| compound | space group | functional | remark | result |
|---|---|---|---|---|
| Co4Si3Zn | R3 | r2SCAN | - | maximum atomic magnetic moment μ_max 0.69 μ_B; net magnetization 0.29 T; absolute value of the spin polarization at E_F 44 %; min(E_non-FM) − E_FM 27 meV per magnetic atom |
| KLaO6Tc2 | Fm-3m | r2SCAN | - | maximum atomic magnetic moment μ_max 1.42 μ_B; net magnetization 0.00 T; min(E_non-FM) − E_FM -433.2 meV per magnetic atom |
| copper pyroarsenate (Cu2As2O7) | C2/m | r2SCAN | - | maximum atomic magnetic moment μ_max 0.69 μ_B; net magnetization 0.00 T; min(E_non-FM) − E_FM -20 meV per magnetic atom |
| cubic Laves phase CaNi2 | - | r2SCAN | - | maximum atomic magnetic moment μ_max 0.25 μ_B; net magnetization 0.10 T; absolute value of the spin polarization at E_F 16 %; min(E_non-FM) − E_FM 2.8 meV per magnetic atom |
| Co2FeTi | P4/mmm | r2SCAN | - | maximum atomic magnetic moment μ_max 3.15 μ_B; net magnetization 1.34 T; absolute value of the spin polarization at E_F 38 %; min(E_non-FM) − E_FM 32 meV per magnetic atom |
| RuOF3 | Cc | HSE06 | - | maximum atomic magnetic moment μ_max 1.33 μ_B; net magnetization 0.00 T |
| Ge4MnTe5 | Pmn21 | r2SCAN | - | maximum atomic magnetic moment μ_max 4.18 μ_B; net magnetization 0.00 T; min(E_non-FM) − E_FM -365 meV per magnetic atom |
| vanadium monoxide (VO) | Pmmn | HSE06+D3 | - | maximum atomic magnetic moment μ_max 2.11 μ_B; net magnetization 0.00 T; min(E_non-FM) − E_FM -415 meV per magnetic atom |
| cobalt(II) sulfide (CoS) | P42/mnm | r2SCAN | - | maximum atomic magnetic moment μ_max 2.12 μ_B; net magnetization 0.00 T; min(E_non-FM) − E_FM -202 meV per magnetic atom |
| CoCu2MnS4 | I-4 | r2SCAN | - | maximum atomic magnetic moment μ_max 3.53 μ_B; net magnetization 0.00 T; absolute value of the spin polarization at E_F 98 %; min(E_non-FM) − E_FM -32 meV per magnetic atom |
| FeV2Se4 | C2/m | r2SCAN+rVV10 | - | maximum atomic magnetic moment μ_max 3.46 μ_B; net magnetization 0.00 T; absolute value of the spin polarization at E_F 0.0 %; min(E_non-FM) − E_FM -16 meV per magnetic atom |
| K3Mo2Cl9 | P63/m | r2SCAN+rVV10 | - | maximum atomic magnetic moment μ_max 1.61 μ_B; net magnetization 0.00 T; min(E_non-FM) − E_FM -164 meV per magnetic atom |
| MnNa2S6 | R-3 | r2SCAN | - | maximum atomic magnetic moment μ_max 2.79 μ_B; net magnetization 0.00 T; min(E_non-FM) − E_FM -47 meV per magnetic atom |
| F7KVZr | Pnna | r2SCAN+U | the magnetic order is undecided | maximum atomic magnetic moment μ_max 2.28 μ_B; net magnetization 0.25 T; min(E_non-FM) − E_FM 0.0 meV per magnetic atom |
| Hg15Mn2S3 | P-6m2 | PBEsol | the magnetic order is undecided | maximum atomic magnetic moment μ_max 1.78 μ_B; net magnetization 0.10 T; absolute value of the spin polarization at E_F 14 %; min(E_non-FM) − E_FM 1 meV per magnetic atom |
| SrMo2O4 | I41/amd | r2SCAN+U | - | maximum atomic magnetic moment μ_max 1.77 μ_B; net magnetization 0.00 T; min(E_non-FM) − E_FM -42 meV per magnetic atom |